crystal & space group & system & method & remark & result \\
\hline
Ge3LaOs & I4mm & - & revTPSS & - & average DOS within approximately ±0.4 eV of the Fermi level 0.360 states/eV per atom \\
Pd2InO4 & C2/c & Ga substituting for In, 1 in 4 & r²SCAN+rVV10 & - & average DOS within approximately ±0.4 eV of the Fermi level 0.293 states/eV per atom \\
In4MgMnS8 & R3m & Hg(In) (4-fold site), 1 in every 8 substituted & optB86b-vdW & not the ground state & average DOS within approximately ±0.4 eV of the Fermi level 0.156 states/eV per atom; spin polarization P close to the Fermi level 67.73 %; net spin magnetic moment per cell 8.994 Bohr magnetons; maximum site-projected spin moment 4.092 Bohr magnetons \\
AuGa6Y & P4/mmm & neutral V(Au), supercell of 32 atoms & PBEsol & - & average DOS within approximately ±0.4 eV of the Fermi level 0.288 states/eV per atom \\